DFT (r2SCAN) run on Rh3Pt4Zn2 intermetallic (No. 12) finished: n(Rh 4d) per atom summed over filled states = 8.3, rhodium 4d band centre (filled states only, Fermi level at zero) = -2.62 eV, n(Pt 5d) per atom summed over filled states = 9.0, platinum 5d band centre (filled states only, Fermi level at zero) = -3.63 eV, n(Zn 3d) per atom summed over filled states = 10, zinc 3d band centre (filled states only, Fermi level at zero) = -7.24 eV
DFT (r2SCAN) run on Hf4C2SbS (No. 187) finished: spectral reflectance R(λ) at 450 nm = 44 %, spectral reflectance R(λ) at 550 nm = 50 %, spectral reflectance R(λ) at 633 nm = 57 %, spectral reflectance R(λ) at 650 nm = 58 %
hybrid DFT (HSE06) run on copper zinc fluoride Cu2ZnF6 (No. 58) finished: computed bandgap energy = 4.81 eV
r²SCAN+rVV10 run on RbAgScCl5 (C2/c) finished: heat of formation = -2.00 eV/atom
r²SCAN+rVV10 run on AgVO3·H2O (Pnma) finished: computed change in the smallest direct energy gap per unit volumetric strain = 0.29 eV, incompressibility K = 21.9 GPa
hybrid DFT (HSE06) run on lanthanum magnesium rhenium oxide LaMgReO6 (No. 149) finished: computed bandgap energy = 3.40 eV
DFT (r2SCAN) run on TiCuGaGe (P4/nmm) finished: ε_2 at 0.5 eV excluding the intraband (Drude) term = 52, ε_2 at 0.75 eV excluding the intraband (Drude) term = 43, ε_2 at 1 eV excluding the intraband (Drude) term = 30, ε_2 at 1.25 eV excluding the intraband (Drude) term = 20, ε_2 at 1.5 eV excluding the intraband (Drude) term = 19, ε_2 at 2 eV excluding the intraband (Drude) term = 19
DFT (r2SCAN) run on MoNiPt2 intermetallic (No. 59) finished: unscreened plasma frequency = 3.68 eV, Fermi-surface rms average of v_F = 2.71 ×10⁵ m/s, ρλ = 11.6 ×10⁻¹⁶ Ω m², lowest Drude plasma frequency = 2.35 eV, ω_p,max = 5.07 eV, ρλ product along the best axis = 6.26 ×10⁻¹⁶ Ω m²
DFT (r2SCAN) run on SrPd2Al9 intermetallic (No. 141) finished: unscreened plasma energy of the conduction electrons = 3.60 eV, lowest unscreened intraband plasma energy over electric-field directions = 2.82 eV, lowest-energy plasmon = 15.22 eV, negative of the ratio of the real to the imaginary part of the permittivity at 633 nm = 0.43, solar absorptance of an opaque sample = 30 %, T_vis of a 10 nm film = 16 %
r²SCAN+rVV10 run on ordered SrTe0.25Se0.75 (No. 13) finished: pressure derivative of the band gap = -53.4 meV/GPa, computed derivative of the band gap with respect to ln V = 2.33 eV, computed change in the smallest direct energy gap per unit volumetric strain = 2.33 eV, incompressibility K = 43.7 GPa
r²SCAN+rVV10 run on C6H3CsN2O6 (No. 2) finished: distance to the convex hull = 514 meV atom⁻¹, cohesive energy per atom = 4.96 eV/atom, crystallographic density D_x = 2.67 g/cm3
DFT (r2SCAN) run on Sr3Mg2Sn4 intermetallic (No. 12) finished: average atomic basin volume of strontium from Bader analysis = 21.9 Å³, average atomic basin volume of magnesium from Bader analysis = 8.7 Å³, average atomic basin volume of tin from Bader analysis = 48.4 Å³